First-principles data

## intermediate 1 in the scission of the Si-O bond of SiO2 (cluster model SiF3-OSi(OH)3) by H3PO4 in an aqueous medium, no further explicit waters, etchant at 1 mol/L, associative path; at this point: adduct
B3LYP-D4/C-PCM results
r(Si–O_leaving): 1.634 angstrom

## first transition state in the aqueous cleavage of the Si-O bond of SiH2(SiH3)-OH (a cluster model of silicon) by OH⁻, 3 further explicit waters, etchant at 1 mol/L, associative path; at this point: Si-O forms
B3LYP-D4/C-PCM results
r(Si–O_leaving): 1.662 angstrom
imaginary frequency magnitude: 45 cm^-1
Si-O distance (forming bond): 2.669 angstrom
forming bond–leaving group bond angle: 83 °